Computed values

Q: What does HSE06 give for Y on Hf's site next to Zr on Hf's site in HfO2 [Pca21] (charge +1, spin 1, about C1 symmetry, nucleus: Hf with 7 O at 2.02 to 2.18 Å, 2.18 Å from the atom with the most spin) (remark: the electron may be partly the host's own; the isotropic part lacks core polarization)?
A: The hafnium-177 hyperfine interaction tensor eigenvalue closest to zero is -13.9 MHz, the ¹⁷⁷Hf principal hyperfine coupling constant (middle by magnitude) is -14.6 MHz and the hafnium-177 hyperfine interaction tensor eigenvalue farthest from zero is -15.3 MHz.